Sc5AgSe8 [F-43m]; PET-MAD-S 1.6 (machine-learned potential); bulk modulus 62 GPa
Hf4NbWAl6 [C2/m]; hybrid DFT (HSE06); bulk modulus 132 GPa
Ga2Al2As3Sb [Fmm2]; GFN1-xTB (tight binding); bulk modulus 62 GPa
CsIrSe2 [R3m]; DFT (PBEsol); bulk modulus 64 GPa
Sn3GeSe4 [Cm]; rVV10; bulk modulus 17 GPa
SrRhCoP2 [I-4m2]; SevenNet-0 (machine-learned potential); bulk modulus 74 GPa
SrGaB2S3O3 [P1]; DFT (PBEsol); bulk modulus 71 GPa
ScAgS2 [P-3m1]; PET-OMAD-S (machine-learned potential); bulk modulus 83 GPa